Calculated properties

Compound	System	Method	Remark	Result
wurtzite AlN doped with 33.3% In on the cation sites	zero external stress, random alloy modelled by one Al32In16N48 SQS, no domain walls	r2SCAN+rVV10	this method missed its lab check	piezoelectric charge constant d33 5.5 pm/V; piezoelectric charge constant d31 -2.6 pm/V; piezoelectric charge constant d15 -4.4 pm/V; effective d33,f of a film clamped by its substrate, along c 3.93 pm/V
calcium- and silicon-codoped wurtzite Al0.67Sc0.33N, with 4.17% and 4.17% of cation sites occupied, respectively	zero external stress, random alloy modelled by one Al28Sc16Si2Ca2N48 SQS, no domain walls	DFT (PBEsol)	the same calculation in r2SCAN+rVV10 missed its lab check	piezoelectric charge constant d33 27.4 pm/V; piezoelectric charge constant d31 -10.2 pm/V; piezoelectric charge constant d15 -3.3 pm/V; effective d33,f of a film clamped by its substrate, along c 13.32 pm/V
zirconium-doped wurtzite GaN (6.25% of the cation sites) with 2.08% compensating cation vacancies	zero external stress, random alloy modelled by one Ga44Zr3N48 SQS, no domain walls	DFT (r2SCAN)	the same calculation in r2SCAN+rVV10 missed its lab check	piezoelectric charge constant d33 3.4 pm/V; piezoelectric charge constant d31 -1.5 pm/V; piezoelectric charge constant d15 -3.3 pm/V; effective d33,f of a film clamped by its substrate, along c 2.50 pm/V
wurtzite Ga0.75Sc0.25N doped with 2.08% B on the cation sites	zero external stress, random alloy modelled by one Ga35Sc12BN48 SQS, no domain walls	r2SCAN+rVV10	this method missed its lab check	piezoelectric charge constant d33 9.0 pm/V; piezoelectric charge constant d31 -3.6 pm/V; piezoelectric charge constant d15 -3.0 pm/V; effective d33,f of a film clamped by its substrate, along c 5.70 pm/V
Sc,W-codoped polar orthorhombic Hf0.5Zr0.5O2 (Pca2₁) with 6.25% Sc and 3.12% W on the cation sites	zero stress, single Zr15Hf14Sc2WO64 SQS, single domain, axis 1 ∥ long axis, axis 3 ∥ P (fluorite reference)	DFT-LDA	not checked against measurements	piezoelectric charge constant d33 -3.0 pm/V; piezoelectric charge constant d31 -1.8 pm/V; piezoelectric charge constant d32 -2.2 pm/V; piezoelectric charge constant d15 -2.3 pm/V; piezoelectric charge constant d24 8.1 pm/V; effective d33,f of a film clamped by its substrate, along c -4.33 pm/V
lithium- and titanium-codoped wurtzite AlN, with 8.33% and 16.7% of cation sites occupied, respectively	zero external stress, random alloy modelled by one Al36Ti8Li4N48 SQS, no domain walls	r2SCAN+rVV10	this method missed its lab check	piezoelectric charge constant d33 11.2 pm/V; piezoelectric charge constant d31 -3.9 pm/V; piezoelectric charge constant d15 -2.1 pm/V; effective d33,f of a film clamped by its substrate, along c 7.68 pm/V
ZrO2 (polar orthorhombic Pca2₁) doped with Ga on 6.25% of the cation sublattice and charge-balanced by vacancies on 1.56% of O sites	zero stress, single Zr30Ga2O63 SQS, single domain, axis 1 ∥ long axis, axis 3 ∥ P (fluorite reference)	r2SCAN+rVV10	not checked against measurements	piezoelectric charge constant d33 -1.6 pm/V; piezoelectric charge constant d31 -2.1 pm/V; piezoelectric charge constant d32 -4.3 pm/V; piezoelectric charge constant d15 -3.2 pm/V; piezoelectric charge constant d24 14.4 pm/V; effective d33,f of a film clamped by its substrate, along c -3.62 pm/V
wurtzite Ga0.75Sc0.25N doped with 12.5% La on the cation sites	zero external stress, random alloy modelled by one Ga30Sc12La6N48 SQS, no domain walls	DFT (PBEsol)	the same calculation in r2SCAN+rVV10 missed its lab check	piezoelectric charge constant d33 18.4 pm/V; piezoelectric charge constant d31 -7.6 pm/V; piezoelectric charge constant d15 -6.2 pm/V; effective d33,f of a film clamped by its substrate, along c 10.08 pm/V
charge-compensated Y/Ga co-doped polar orthorhombic ZrO2 (Pca2_1) with Y on 6.25% and Ga on 6.25% of cation sites and vacancies on 3.12% of O sites	zero stress, single Zr28Y2Ga2O62 SQS, single domain, axis 1 ∥ long axis, axis 3 ∥ P (fluorite reference)	DFT (PBEsol)	not checked against measurements; functionals disagree widely	piezoelectric charge constant d33 -5.0 pm/V; effective d33,f of a film clamped by its substrate, along c -4.73 pm/V
cation–anion codoped Pca2₁ ZrO2 (Gd on 3.12% of cation sites, F on 1.56% of anion sites)	zero stress, single Zr31GdO63F SQS, single domain, axis 1 ∥ long axis, axis 3 ∥ P (fluorite reference)	hybrid DFT (HSE06)	not checked against measurements	piezoelectric charge constant d33 -1.6 pm/V; piezoelectric charge constant d31 -4.4 pm/V; piezoelectric charge constant d32 -2.5 pm/V; piezoelectric charge constant d15 -4.1 pm/V; piezoelectric charge constant d24 7.3 pm/V; effective d33,f of a film clamped by its substrate, along c -3.57 pm/V
Si,C-codoped wurtzite AlN with 2.08% of the cation sites occupied by Si and 2.08% of the anion sites by C	zero external stress, random alloy modelled by one Al47SiCN47 SQS, no domain walls	hybrid DFT (HSE06)	the same calculation in r2SCAN+rVV10 missed its lab check	piezoelectric charge constant d33 5.2 pm/V; piezoelectric charge constant d31 -2.1 pm/V; piezoelectric charge constant d15 -2.6 pm/V; effective d33,f of a film clamped by its substrate, along c 4.02 pm/V
wurtzite AlN with Mg on 8.33% of the cation sites and Ta on 4.17% of the cation sites	stress-free, one quasi-random Al42Mg4Ta2N48 cell, single domain	DFT-LDA	the same calculation in r2SCAN+rVV10 missed its lab check	piezoelectric charge constant d33 8.5 pm/V; piezoelectric charge constant d31 -3.3 pm/V; piezoelectric charge constant d15 -3.2 pm/V; effective d33,f of a film clamped by its substrate, along c 5.99 pm/V